alpha-MgCl2 (space group R-3m), +5.4% shear strain between [1-100] and [11-20]; PBEsol+D3(BJ); energy relative to the unstrained cell 5.427 meV/atom; shear stress 1.542 GPa
ordered AgTe$_{0.25}$S$_{1.75}$ (space group P1), +1.2% isotropic strain within the (001) plane; PBEsol; energy relative to the unstrained cell 1.346 meV/atom; mean in-plane stress, positive in tension 0.850 GPa